DFT results

The reaction N-H* + Ru(dmbd)(CO)3 → N-Ru(CO)3(dmbd·H)* (Ru(dmbd)(CO)3 = tricarbonyl(2,3-dimethylbutadiene)ruthenium) on AlN(0001) with 0.75 ML NH2 + 0.25 ML NH3 on the surface Al atoms (1.00 nm² slab cell, gas phase at 10 Pa) was studied in transition-state theory on ωB97M-V//r²SCAN+rVV10 (remark: r2SCAN+rVV10 missed its lab check on sticking probabilities; includes a surface proton's move; the polar slab has an unscreened field; the product can fall back, so it assumes a further step that takes 1 s; with estimated vibrations), where its log10 of the net rate per site in s⁻¹, ignoring competing reactions (150 °C) equals -33.7, its log10 of the net rate per site in s⁻¹, ignoring competing reactions (250 °C) equals -29.8, its log10 of the net rate per site in s⁻¹, ignoring competing reactions (350 °C) equals -27.0 and its log10 of the net rate per site in s⁻¹, ignoring competing reactions (450 °C) equals -25.1. Within transition-state theory on rev-vdW-DF2//r²SCAN+rVV10, the reaction Hf(OiPr)4 → C12H27HfO4* + H* (by C-H scission; Hf(OiPr)4 = tetraisopropoxohafnium) at a full inhibitor layer of butanethiol (bound by BuSH → C4H9S* + ½ H2; 6.1 per nm²), less one molecule per cell, on bare Cu(111) slab (1.48 nm² slab cell, gas phase at 10 Pa) (remark: not checked against measurements; an unconfirmed saddle; with estimated vibrations) is found to have a Arrhenius activation energy of the reaction from the adsorbed state (250 °C) of 1.85 eV, a log10 of the rate constant of the reaction from the adsorbed state in s⁻¹ (250 °C) of -5.9 and a log10 of the reaction probability per collision (250 °C) of -19.5. A free-standing 1.78 nm thick (11-20) film of Os in P63/mmc (13 ML thick) was studied in DFT (r2SCAN) (remark: the relaxation wasn't fully converged; magnetic here, unlike the bulk, perhaps spuriously), where its relaxed interlayer spacing (layers 1 and 2 from the top) equals 1.246 Å, its relaxed interlayer spacing (layers 2 and 3 from the top) equals 1.375 Å and its relaxed interlayer spacing (layers 3 and 4 from the top) equals 1.375 Å. SrTiO3 with the perovskite structure ((001) film pseudomorphic on LaNiO3, I4cm phase, pseudocubic notation with a ≤ b) was studied in r²SCAN+rVV10 (remark: not checked against measurements; the cell is polar, so this may be a frozen ferroelectric's response; omits the quantum motion that keeps real SrTiO3 non-polar), where its ionic polarization from formal charges equals 17.2 μC/cm². Within a collision-limit estimate on ωB97M(2)//PBE0-D3(BJ), the gas-phase reaction Al(SiH3)Cl2 → AlCl2 + SiH3 (remark: not checked against measurements) is found to have a log10 of an upper bound on the high-pressure rate constant in s⁻¹ (200 °C) of -14.1, a log10 of an upper bound on the high-pressure rate constant in s⁻¹ (300 °C) of -8.4 and a log10 of an upper bound on the high-pressure rate constant in s⁻¹ (400 °C) of -4.5. Within transition-state theory on ωB97M-V//r²SCAN+rVV10, the ligand transfer F* + Zn(CH3)2 → CH3* + ZnF(CH3), which hands CH3 to a top Al atom (originally bonded to 3 O and 3 F) on fluorinated α-Al2O3 (0001) surface with an F coverage of 15.3 nm⁻² (surface unit cell of 1.37 nm²) (remark: r2SCAN+rVV10 missed its lab check on barriers; a surface atom is also pulled from its site; the products lie above the transition state) is found to have a log10 of the rate of crossing the barrier in s⁻¹ (from the gas at 1 Torr, per free site, 150 °C) of -16.0, a log10 of the rate of crossing the barrier in s⁻¹ (from the gas at 1 Torr, per free site, 250 °C) of -12.5, a log10 of the rate of crossing the barrier in s⁻¹ (from the gas at 1 Torr, per free site, 350 °C) of -10.1, a log10 of the rate constant of crossing the barrier in s⁻¹ (from the adsorbed state, 150 °C) of -8.3, a log10 of the rate constant of crossing the barrier in s⁻¹ (from the adsorbed state, 250 °C) of -4.3 and a log10 of the rate constant of crossing the barrier in s⁻¹ (from the adsorbed state, 350 °C) of -1.6. the gas-phase reaction SiI3CH3 → SiI2CH3 + I was studied in ωB97M(2)//PBE0-D3(BJ), where its reaction enthalpy at 298 K equals 299.3 kJ/mol. As on C's site next to a vacancy of C in C in Fd-3m (charge +1, spin 1, about D3d symmetry, nucleus: C with 4 C at 1.54 to 1.56 Å, 1.54 Å from the atom with the most spin, mean of 6 alike) was studied in r²SCAN on HSE06 geometries (remark: in a test radical the isotropic part was over 25% off the all-electron value), where its isotropic ¹³C hyperfine coupling a equals -3.33 MHz and its axial ¹³C hyperfine coupling b (A∥ = a + 2b) equals 0.52 MHz. polar orthorhombic (Pca21) Hf0.5Zr0.5O2 with B on 6.25% of the cation sites and compensating vacancies on 1.56% of the O sites (zero stress, single Hf15Zr15B2O63 SQS, single domain, axis 1 ∥ long axis, axis 3 ∥ P (fluorite reference)) was studied in DFT (r2SCAN) (remark: not checked against measurements; uncertain, as one strain is very soft), where its piezoelectric constant d33 equals -1.7 pm/V, its piezoelectric constant d31 equals -2.9 pm/V, its piezoelectric constant d32 equals -1.9 pm/V, its piezoelectric constant d15 equals -2.4 pm/V and its piezoelectric constant d24 equals 7.5 pm/V. Within ωB97X-D3(BJ), gaseous V(OH)2⁻ (triplet, anion of: dihydroxovanadium) (remark: a ground state's spin is unsure) is found to have a zero-point energy of 0.644 eV and a highest harmonic wavenumber of 4052 cm-1. Within DFT (LDA), polar o-phase Hf0.5Zr0.5O2 (Pca2_1) doped with Al on 6.25% of cation sites, with 1.56% of the O sites vacant for charge compensation and a further 3.12% vacant uncompensated (zero external stress, random alloy modelled by one Hf15Zr15Al2O61 SQS) (remark: not checked against measurements) is found to have a lattice constant a of 5.161 Å, a lattice constant b of 4.968 Å and a lattice constant c of 4.984 Å. Within DFT (r2SCAN), an O atom (bonded to 3 In and 1 Zn at 1.94 to 2.28 Å) in non-crystalline In–Ga–Zn oxide with [In]:[Ga]:[Zn] = 4:2:3 (quenched sample no. 2, free of defects) (remark: such values missed their lab check; a learned potential made the glass) is found to have a quadrupole coupling C_Q of ¹⁷O of -1.96 MHz and a field-gradient asymmetry η of 0.69. Within rev-vdW-DF2, Al(CH3)3F(ads) → Al(CH3)3(ads) + F(ads) on Al-terminated γ-TiAl(110) (remark: this method missed its lab check; the surface itself rearranges; DFT didn't follow the whole path; further bonds break past the saddle) is found to have an activation barrier from the adsorbed reactant of 0.70 eV. Within transition-state theory on r²SCAN+rVV10, tricarbonyl(trimethylenemethane)ruthenium adsorbed on native-oxide model for ruthenium consisting of a disordered RuO2 layer on Ru(0001) with 3.8 OH per square nanometre (1.57 nm² slab cell, gas phase at 10 Pa) (remark: not checked against measurements; includes a change of the surface's moments; one patch of a glass that a learned potential made; the adsorbed molecule has a nearly broken bond) is found to have a log10 of the equilibrium fractional coverage by the intact molecule, ignoring reactions (250 °C) of -5.3. Within HSE06 (relaxed in HSE06), O interstitial in amorphous In-Ga-Zn-O (In:Ga:Zn = 2:1:3) (at a site where it rests at charge 0 as a peroxide ion, with O bonded to Zn at 2.14 Å, In at 2.27 Å, In at 2.34 Å, and O bonded to Zn at 2.06 Å, Zn at 2.07 Å, Ga at 2.23 Å) (remark: a learned potential made the glass; not checked against measurements, and a related check on crystals missed; one site in one model; includes a lasting rearrangement of the glass) is found to have a transition level below conduction band (-1/-2) of 0.71 eV, a transition level above valence band (0/-2) of 2.05 eV and a transition level above valence band (-1/-2) of 1.53 eV. HCl adsorption on Si(100)-2×1 with a single H on each atom of every dimer (molecular adsorbate, areal density 0.85 nm⁻²) was studied in rev-vdW-DF2//r²SCAN+rVV10 (remark: not checked against measurements), where its adsorption energy (negative if bound) equals -0.17 eV.